DFT results

We ran PBEsol on r²SCAN+rVV10 geometries on a freestanding (011)-oriented HfO₂ thin film 8 cation layers thick, cut from the ferroelectric orthorhombic Pca2_1 phase (polar direction [001], 1×2 periodicity, OH⁻/H⁺ adsorbed on the positive/negative surface, 1 of each ion per 74 Å² cell) (remark: not checked against measurements; sensitive to the arrangement of H) and found that its vacuum-level shift on going from the negatively to the positively polarised face is -0.48 eV.
When a freestanding (011)-oriented ZrO₂ thin film 8 cation layers thick, cut from the ferroelectric orthorhombic Pca2_1 phase (polar axis c, with 1 × (O²⁻ added on the positive face and O²⁻ taken off on the negative face) per 38 Å² cell) is calculated with HSE06 on r²SCAN+rVV10 geometries (remark: not checked against measurements; it may have no barrier to the lower form; only metastable), the vacuum-level shift on going from the negatively to the positively polarised face is 1.59 eV.